DFT-PBE run on NiPdGeSi (No. 25) finished: volume = 14 Å^3/atom
MACE-MPA-0+D3(BJ) (machine-learned potential) run on InGa2SbAs2 (P3m1) finished: volume = 27 Å^3/atom